## NiMoWP3 [C2/m]
r²SCAN results
formation energy: -0.51 eV per atom

## ordered ZnSn0.5Ge0.5P2 [I-4]
r²SCAN+rVV10 results
formation energy: -0.27 eV per atom